Computed values

According to r²SCAN, CoSi2 in Fm-3m (fluorite-type structure, in compression along [100], other stresses relaxed) has a Young's modulus E in the linear elastic regime of 143 GPa.
According to HSE06 on r2SCAN geometries, a Ga atom (bonded to 4 O; 2.48 Å from the defect) at an O vacancy holding two H (charge 0; as two H on metals; the missing O was bonded to 1 In, 1 Ga and 2 Zn; nearest metals Ga at 1.8 Å, Zn at 1.8 Å, Zn at 2.5 Å, In at 2.9 Å and Zn at 3.5 Å) in amorphous InGaZnO_x (In/Ga/Zn molar ratio 1/3/6) (remark: such values missed their lab check; a learned potential made the glass; includes a lasting rearrangement of the glass; the sign means little, as η is near 1) has a ⁷¹Ga quadrupolar coupling constant C_Q of -17.7 MHz.
At the r²SCAN level, a Ga atom (bonded to 4 O; 3.93 Å from the defect) at an O vacancy holding one H (charge -1; as H on metal; the missing O was bonded to 3 In and 1 Ga; nearest metals Zn at 1.4 Å, In at 1.8 Å, In at 2.3 Å, Ga at 3.0 Å and Ga at 3.5 Å) in a-InGaZnO4 (low density, 5.53 g/cc) (remark: not checked against measurements; a learned potential made the glass; metals trap two of the electrons, and in HSE06 such forms are almost never as stable as charge +1; includes a lasting rearrangement of the glass; without the cell's charged background, about 0.2 eV higher per unit of positive charge; with the core hole its sign may differ) shows an initial-state Ga 1s core-level binding energy shift relative to the Ga average in the defect-free film of -0.03 eV and a Ga 1s binding energy shift in the initial-state approximation, relative to the same atom without the defect of -0.34 eV.
At the B2GP-PLYP-D3(BJ)//ωB97X-D3(BJ) level, dissociative ionization of gaseous BH(CO) into B(CO) + H⁺ + 2 e⁻ by electron impact (remark: not checked against measurements) shows a 0 K thermochemical threshold energy of 17.98 eV.